When Ge at the Σ5 (210)[001] symmetric tilt grain boundary in fcc Rh (most stable site, one solute atom per 0.81 nm²) is calculated with r2SCAN, the shortest Ge-Rh distance from the solute is 2.35 Å, the Bader charge of solute Ge is 0.49 e and the Ge solute Voronoi volume is 14.1 Å³. When germanium at the coincidence-lattice interface of rhodium (111) with the nitrogen-terminated (111) face of TiN (lowest-energy site, one solute atom per 1.00 nm², 16:13 surface unit cell match, twist angle 13.9°, TiN strain -0.4% and -0.4%) is calculated with r2SCAN (remark: an idealized interface, with no sites tried inside the TiN), the shortest Ge-Rh distance from the solute is 2.64 Å, the Bader charge of solute Ge is 0.50 e and the Ge solute Voronoi volume is 13.6 Å³.